Compound	Symmetry	Functional	B0 [GPa]	measured
ordered Ta0.75Nb0.25P	#5	PBE	201	-
cubic perovskite BaSnO3	-	MACE-MPA-0+D3(BJ) (machine-learned potential)	140	bulk modulus 146 GPa (cubic, ceramic)
D03 Fe3Ni	-	PET-OMat-S (machine-learned potential)	160	-
BaSr2Hg3	P-3m1	SevenNet-l3i5 (machine-learned potential)	25	-
β-Sn3N4	P63/m	PBE	105	Sn3N4 (γ, spinel, Fd-3m): bulk modulus 149 GPa (equation of state)
Co3Ni2	C2/m	PET-OMat-S (machine-learned potential)	174	-
face-centered cubic Au	-	EAM (force field)	167	bulk modulus 166 GPa (fcc)
K2AgBi	#63	SevenNet-0 (machine-learned potential)	12	-
zinc-blende CdSe	-	LDA	58	CdSe (P63mc): bulk modulus 54 GPa (polycrystal, 298 K)
CdInAlO4	#160	PBE	151	-
ScZnInO4	#160	SevenNet-0 (machine-learned potential)	146	-
Ga4AlSb2As3	Cm	MACE-MPA-0 (machine-learned potential)	55	-